DFT results

Calculations on K incorporated on the Ga sublattice in hexagonal GaN (charge -1, spin 1/2, about Cs symmetry, nucleus: Ga with 4 N at 1.93 to 1.94 Å, 1.94 Å from the atom with the most spin, mean of 2 alike) with DD-PBE0 on HSE06 geometries (remark: the isotropic part lacks core polarization) yield an A_iso(⁶⁹Ga) of -83.9 MHz and a dipolar hyperfine coupling T(⁶⁹Ga) (A∥ = A_iso + 2T) of -1.28 MHz.